Calculated properties

A free-standing 2D crystal of indium(III) bromide [C2/m, No. 12] (1 ML) was studied in r²SCAN+D3(BJ), where its ionization potential equals 7.65 eV.
A sheet of AlCl3 [R-3] (2 layers) was studied in optB88-vdW, where its ionization potential equals 8.21 eV.
a (110)-oriented silver aluminate surface [I4̄2d, No. 122] (5.2 Å thick film) was studied in DFT (LDA), where its ionization potential equals 6.00 eV.
Within GAM, a (110)-oriented Fr₂Se surface [Fm3̄m, No. 225] (11.9 Å thick film) is found to have an ionization potential of 2.91 eV.
A free-standing 2D crystal of ordered Hf₀.₇₅Ti₀.₂₅S₀.₅Se₁.₅ [C2, No. 5] (number of layers: 2) was studied in DFT (LDA), where its ionization potential equals 5.73 eV.
Within hybrid DFT (HSE06), a (100)-oriented Sr₄BiBr₅ surface [C2/m, No. 12] (9.2 Å thick film) is found to have an ionization potential of 3.77 eV.
Within hybrid DFT (HSE06), a thin film exposing the (101̄0) face of CaAuSb (thickness t ≈ 8 Å) (remark: doubtful: this k-mesh is coarse for a metal) is found to have an ionization potential of 4.55 eV.
a (112̄0)-oriented RbZnP surface [P6₃/mmc, No. 194] (10.1 Å thick film) was studied in optPBE-vdW, where its ionization potential equals 3.69 eV.